{"compound": "Ag substituting for one Si atom at a depth of 2.6 Å in Si-terminated RhSi(011) (MnP structure)", "system": "shortest axis b, longest axis c", "method": "rev-vdW-DF2", "remark": "this method missed its lab check on pure metals", "Ag_Si defect formation energy with chemical potentials from solid Ag and solid Si [eV]": 3.31, "seg. energy (ref. like site at depth 4.2 Å, negative favors this site) [eV]": -0.12}
{"compound": "Al_Si in NiSi(010) (Ni/Si-terminated, site depth 5.0 Å)", "system": "shortest axis b, longest axis c", "method": "rev-vdW-DF2", "remark": "this method missed its lab check on pure metals", "Al_Si defect formation energy with chemical potentials from solid Al and solid Si [eV]": -0.04}